First-principles data

BiCl₆Li₂Tl (space group R3̄, No. 148); r²SCAN+rVV10; field gradient Vzz (Li): 0.00 ×10²¹ V/m²; field gradient Vzz (Tl): -9.18 ×10²¹ V/m²; field gradient's asymmetry (Tl): 0.00; field gradient Vzz (Bi): 5.21 ×10²¹ V/m²; field gradient's asymmetry (Bi): 0.00; quadrupole coupling size (Bi): 53.2 MHz
Be₂F₇H₄Li₂N (space group Pnma, No. 62); r²SCAN; field gradient Vzz (Li): -0.066 ×10²¹ V/m²; field gradient's asymmetry (Li): 0.49; quadrupole coupling size (Li): 0.064 MHz; highest NQR line (Li): 0.033 MHz; field gradient Vzz (Be): 0.162 ×10²¹ V/m²; field gradient's asymmetry (Be): 0.70